Crystal; Case; Functional; Remark; Result
gaseous triethylgallium (GaEt3); Ga atom (bonded to 3 C), molecule in isolation; r2SCAN ΔSCF on r2SCAN+rVV10 geometries; "its lab check passed, but lacked some of these elements; its calibration, in a metal, may not carry over"; core-level Ga 2p3/2 binding energy (from the vacuum level, calibrated to one measured line) 1122.76 eV
a-InGaZnO4 with OH coverage of 6.9 nm⁻²; "surface Ga atom (bonded to 4 O, and to N of the adsorbate; 2.3 Å below the adsorbate-free surface's top heavy atom) beside intact adsorbed aniline, θ = 0.86 nm⁻²"; HSE06 ΔSCF on r2SCAN+rVV10 geometries; "its lab check passed, but had no case like this; one small patch, and a learned potential made the glass; the surface is metastable, as it has a lower form; its calibration, in a metal, may not carry over"; core-level Ga 2p3/2 binding energy (from the vacuum level of the adsorbate-free surface, calibrated to one measured line) 1122.35 eV
bare GaN(10-10); "surface Ga atom (bonded to 3 N, and to Cl of the adsorbate; level with the adsorbate-free surface's top heavy atom) beside reacted SiH2Cl2 (split into ClH2Si (on Ga and N) and Cl (on Ga)), coverage 1.01 per nm²"; HSE06 ΔSCF on r2SCAN+rVV10 geometries; "its lab check passed, but had no case like this; its calibration, in a metal, may not carry over; other products may be lower"; core-level Ga 2p3/2 binding energy (from the vacuum level of the adsorbate-free surface, calibrated to one measured line) 1122.46 eV
hydroxylated β-Ga2O3(010), with 5.8 terminal OH and 5.8 bridging OH per nm²; "Ga atom (in C2H6Ga; bonded to 2 C, and to 2 O of the surface) of the adsorbed product of the step O-H* + GaMe3 → O-GaMe2* + CH4, coverage 0.73 per nm²"; HSE06 ΔSCF on r2SCAN+rVV10 geometries; "its lab check passed, but had no case like this; its calibration, in a metal, may not carry over; the product may have lower forms"; core-level Ga 2p3/2 binding energy (from the vacuum level of the adsorbate-free surface, calibrated to one measured line) 1122.29 eV
clean GaAs(110); "surface Ga atom (bonded to 3 As, and to Cl of the adsorbate; 0.5 Å below the adsorbate-free surface's top heavy atom) beside intact adsorbed HfCl4, θ = 0.74 nm⁻²"; HSE06 ΔSCF on r2SCAN+rVV10 geometries; "its lab check passed, but had no case like this; its calibration, in a metal, may not carry over"; core-level Ga 2p3/2 binding energy (from the vacuum level of the adsorbate-free surface, calibrated to one measured line) 1122.06 eV
a-SiO2 (4.1 Si-CH3/nm²); "Ga atom (in C2H6Ga; bonded to 2 C, and to O of the surface) of reacted GaMe3 (split into C2H6Ga (on O) and CH3 (on Si)), θ = 0.69 nm⁻²"; PBEsol ΔSCF on r2SCAN+rVV10 geometries; "its lab check passed, but had no case like this; one small patch, and a learned potential made the glass; its calibration, in a metal, may not carry over; other products may be lower"; core-level Ga 2p3/2 binding energy (from the vacuum level of the adsorbate-free surface, calibrated to one measured line) 1122.98 eV